Simulation summary

With HSE06 on r²SCAN geometries, we obtain for a Ga atom (bonded to 5 O; to 4 O without the defect; 2.49 Å from the defect) at interstitial H (charge -1; as a hydroxyl; nearest metals Zn at 2.5 Å, Ga at 2.5 Å, In at 2.6 Å, Zn at 2.6 Å and Zn at 2.9 Å) in a-In–Ga–Zn–O with cation ratio In:Ga:Zn = 1:3:6 (remark: such values missed their lab check; a learned potential made the glass; metals trap two of the electrons, and in HSE06 such forms are almost never as stable as charge +1; includes a lasting rearrangement of the glass) a ⁷¹Ga quadrupolar coupling constant C_Q of 6.5 MHz. With r²SCAN+rVV10, we obtain for the band of the antisymmetric Hf-Cl stretch of Cl bonded to Hf (mixed with the skeletal bend at In bonded to six O; the higher in wavenumber of 2 such; one mode per cell) at the reacting site after the step O-H* + HfCl4 → O-HfCl3* + HCl on In2O3(111) (bixbyite, hydroxylated, 3.4 bridging OH/nm²) (in-plane cell area of 1.8 nm²) (remark: not checked against measurements; the product may have lower forms; less sure, as it couples to atoms that were held) an integrated IR absorption intensity per cell, polarised along the surface normal of 0.0 km/mol.